GaIrSr3 (Pmmn), 193Ir Mössbauer spectrum by r2SCAN -> iridium quadrupole splitting Δ 1.75 mm/s, main component V_zz of the EFG tensor at Ir 10.5 ×10²¹ V/m², η of the EFG at Ir 0.71
FePt5Rh2 (Fmmm) by r2SCAN + spin-orbit coupling -> orbital moment per Fe atom (M ∥ a) 0.056 μ_B, orbital moment per Rh atom (M ∥ a) 0.039 μ_B, Fe orbital moment for magnetization along the b axis 0.058 μ_B, Rh orbital moment for magnetization along the b axis 0.069 μ_B